Simulation summary

crystal, system, method, remark, distance between the two bonded oxygen atoms [Å], harmonic wavenumber of the highest localised defect vibration (host immobilised) [cm-1], average Bader effective charge of the O in question [e]
"O-O dimer formed by self-trapped holes (peroxide, defect charge +2) in a-InGaZnO4 prepared at a cooling rate of 3 K/ps", "charge +2, as a peroxide ion, with O bonded to Ga at 2.00 Å, Zn at 2.18 Å, and O bonded to In at 2.14 Å, In at 2.32 Å", r²SCAN, a learned potential made the glass, 1.503, 818, -0.70